crystal & space group & case & method & result \\
\hline
Au2Si2Y & I4/mmm & - & vdW-DF2 & average DOS within approximately ±0.2 eV of the Fermi level 0.243 states/eV per atom \\
PtNi3Ga4 & R3 & - & LDA (VWN) & average DOS within approximately ±0.2 eV of the Fermi level 0.327 states/eV per atom \\
CoFeNiPt & Pmmm & [010]–[100] shear strain: +4.5% & LDA & average DOS within approximately ±0.2 eV of the Fermi level 0.786 states/eV per atom; average Fermi velocity 3.396 10⁵ m/s; spin polarisation of the electronic states near the Fermi level -29.14 %; largest atomic spin magnetic moment 2.699 Bohr magnetons; E(ε) − E(0) 13.57 meV atom⁻¹; τ_shear 8.208 GPa \\
rock-salt hafnium(III) nitride & - & - & revPBE & average DOS within approximately ±0.2 eV of the Fermi level 0.317 states/eV per atom; average Fermi velocity 10.51 10⁵ m/s \\